Calculations on TaAgNiCu (I-4m2) (on the lattice of TaRhNiCu) with PBEsol yield a direction-averaged ρλ of 13.02 10⁻¹⁶ Ω m², an ab-plane ρ × λ of 13.36 10⁻¹⁶ Ω m² and a c-axis resistivity–mean free path product of 12.39 10⁻¹⁶ Ω m². Calculations on RuPt2Ag (P4/mmm) with PBEsol yield a direction-averaged ρλ of 6.683 10⁻¹⁶ Ω m², an ab-plane ρ × λ of 5.648 10⁻¹⁶ Ω m², a c-axis resistivity–mean free path product of 10.55 10⁻¹⁶ Ω m², a Poisson's ratio (Voigt–Reuss–Hill average) of 0.320, a longitudinal wave speed cL in a polycrystal of 4.647 km s⁻¹ and a transverse sound velocity vt of the polycrystalline aggregate of 2.393 km s⁻¹. Calculations on RhW (P4/mmm, tetragonal) with PBEsol yield a direction-averaged ρλ of 7.628 10⁻¹⁶ Ω m², an ab-plane ρ × λ of 7.280 10⁻¹⁶ Ω m², a c-axis resistivity–mean free path product of 8.435 10⁻¹⁶ Ω m², a Poisson's ratio (Voigt–Reuss–Hill average) of 0.274, a longitudinal wave speed cL in a polycrystal of 5.781 km s⁻¹ and a transverse sound velocity vt of the polycrystalline aggregate of 3.225 km s⁻¹. Calculations on Al2PtV (P4/mmm, tetragonal) with PBEsol yield a direction-averaged ρλ of 11.57 10⁻¹⁶ Ω m², an ab-plane ρ × λ of 11.81 10⁻¹⁶ Ω m², a c-axis resistivity–mean free path product of 11.12 10⁻¹⁶ Ω m², a Poisson's ratio (Voigt–Reuss–Hill average) of 0.298, a longitudinal wave speed cL in a polycrystal of 5.710 km s⁻¹ and a transverse sound velocity vt of the polycrystalline aggregate of 3.060 km s⁻¹. With PBEsol, we obtain for CaPdTe (P-6m2, hexagonal) a direction-averaged ρλ of 43.32 10⁻¹⁶ Ω m², an ab-plane ρ × λ of 50.14 10⁻¹⁶ Ω m², a c-axis resistivity–mean free path product of 34.06 10⁻¹⁶ Ω m², a Poisson's ratio (Voigt–Reuss–Hill average) of 0.346, a longitudinal wave speed cL in a polycrystal of 3.883 km s⁻¹ and a transverse sound velocity vt of the polycrystalline aggregate of 1.883 km s⁻¹. With PBEsol, we obtain for SbSc2Te (R-3m, rhombohedral) a direction-averaged ρλ of 16.09 10⁻¹⁶ Ω m², an ab-plane ρ × λ of 15.69 10⁻¹⁶ Ω m², a c-axis resistivity–mean free path product of 16.98 10⁻¹⁶ Ω m², a Poisson's ratio (Voigt–Reuss–Hill average) of 0.266, a longitudinal wave speed cL in a polycrystal of 4.592 km s⁻¹ and a transverse sound velocity vt of the polycrystalline aggregate of 2.592 km s⁻¹. Calculations on AgLa2Ni (P4/mmm, tetragonal) with PBEsol yield a direction-averaged ρλ of 9.384 10⁻¹⁶ Ω m², an ab-plane ρ × λ of 8.600 10⁻¹⁶ Ω m², a c-axis resistivity–mean free path product of 11.48 10⁻¹⁶ Ω m², a Poisson's ratio (Voigt–Reuss–Hill average) of 0.408, a longitudinal wave speed cL in a polycrystal of 3.181 km s⁻¹ and a transverse sound velocity vt of the polycrystalline aggregate of 1.255 km s⁻¹. Calculations on TiNiGa (I4mm) with PBEsol yield a direction-averaged ρλ of 10.31 10⁻¹⁶ Ω m², an ab-plane ρ × λ of 11.22 10⁻¹⁶ Ω m², a c-axis resistivity–mean free path product of 8.866 10⁻¹⁶ Ω m², a Poisson's ratio (Voigt–Reuss–Hill average) of 0.335, a longitudinal wave speed cL in a polycrystal of 5.654 km s⁻¹ and a transverse sound velocity vt of the polycrystalline aggregate of 2.815 km s⁻¹. Calculations on Co2IrNb (P4/mmm, tetragonal) with N12 yield a direction-averaged ρλ of 9.544 10⁻¹⁶ Ω m², an ab-plane ρ × λ of 10.13 10⁻¹⁶ Ω m², a c-axis resistivity–mean free path product of 8.551 10⁻¹⁶ Ω m², a Poisson's ratio (Voigt–Reuss–Hill average) of 0.278, a longitudinal wave speed cL in a polycrystal of 5.956 km s⁻¹ and a transverse sound velocity vt of the polycrystalline aggregate of 3.302 km s⁻¹. With PBEsol, we obtain for CdScSe2 (P4/mmm) a direction-averaged ρλ of 14.80 10⁻¹⁶ Ω m², an ab-plane ρ × λ of 13.56 10⁻¹⁶ Ω m², a c-axis resistivity–mean free path product of 18.10 10⁻¹⁶ Ω m² and a Poisson's ratio (Voigt–Reuss–Hill average) of 0.349. Calculations on AgAlLaSr (F-43m, cubic) with PBEsol (remark: doubtful) yield a direction-averaged ρλ of 15.95 10⁻¹⁶ Ω m². With PBEsol, we obtain for AgPSr (P-6m2, hexagonal) a direction-averaged ρλ of 64.89 10⁻¹⁶ Ω m², an ab-plane ρ × λ of 61.99 10⁻¹⁶ Ω m², a c-axis resistivity–mean free path product of 71.58 10⁻¹⁶ Ω m², a Poisson's ratio (Voigt–Reuss–Hill average) of 0.265, a longitudinal wave speed cL in a polycrystal of 4.503 km s⁻¹ and a transverse sound velocity vt of the polycrystalline aggregate of 2.546 km s⁻¹.